Simulation summary

a vacuum-separated ZrO2 (101) slab containing 6 cation planes and constructed from the tetragonal structure (space group P42/nmc) (clean film indexed on a 3.6 × 3.6 × 5.2 Å cell, 1 Hf_Zr per 45 Å² surface supercell, dopants just beneath the outermost cation layer) was studied in r2SCAN+rVV10 (remark: not checked against measurements; the k-mesh can miss a band edge), where its IP (surface near the dopants) equals 7.15 eV, its IE (face away from the dopants) equals 7.14 eV, its EEA at the dopant-side face equals 2.92 eV, its EEA at the face opposite the dopant side equals 2.91 eV and its theoretical Eg (counting any surface states) equals 4.23 eV.
a Pca2_1 ZrO2 (010) slab in vacuum (6 cation layers) (polar along c, each face carrying 4 H2O per 27 Å² surface cell) was studied in one-shot HSE06 on r2SCAN+rVV10 orbitals and geometries (remark: this method missed its lab check; some molecules are loosely bound and turn easily; sensitive to the arrangement of H; the k-mesh can miss a band edge), where its average bulk-referenced IP of the two surfaces equals 8.58 eV.